DFT results

Formula & Symmetry & System & Functional & Remark & Work function [eV] \\
\hline
AgCu8 & R-3 & (10-11) surface, 7.6 Å film & HSE06 hybrid DFT & - & 4.2 \\
Ti$_3$VAl$_2$N$_2$(11$\bar{2}$0) surface & P3m1, no. 156 & 4.4 Å film & r2SCAN meta-GGA & - & 3.7 \\
Au$_2$Cu(001) surface & I4/mmm, no. 139 & 21.9 Å film & HSE06 hybrid DFT & doubtful & 4.9 \\
NbRh(110) surface & Pmma, no. 51 & 7.8 Å film & HSEsol & - & 4.0 \\